Computed values

Within rev-vdW-DF2, subsurface interstitial F under the Al-terminated NiAl(100) surface (the most weakly bound atom of an adsorbed layer of 10.6 F atoms/nm² (7 per cell), with the others left on the surface, most stable site up to 2.15 Å deep) is found to have a largest displacement of a host atom (in the cell, from all its F atoms together) of 1.66 Å and a strain energy of the host lattice (in the cell, from all its F atoms together) of 1.68 eV.
Within rev-vdW-DF2, an interstitial F atom beneath the Mo3Si(110) surface with Si termination (the most weakly bound atom of an adsorbed layer of 4.4 F atoms/nm² (3 per cell), with the others left on the surface, most stable site up to 2.15 Å deep) is found to have a largest displacement of a host atom (in the cell, from all its F atoms together) of 0.54 Å and a strain energy of the host lattice (in the cell, from all its F atoms together) of 2.32 eV.